DFT results

r2SCAN predicts that In3ScBr6 [R-3] (gap: HSE06, wavelength: 589, thickness: 500) has a calculated Kane parameter E_p for the transition across the lowest direct bandgap of 0.00 eV.